Simulation summary

As1 C2 P1 Te1, atomically thin sheet
functional: MACE-MPA-0 (machine-learned potential)
enthalpy of mixing from the two-dimensional end members C₂As₂Te and C₂P₂Te of the same structure type: -11.03 meV/atom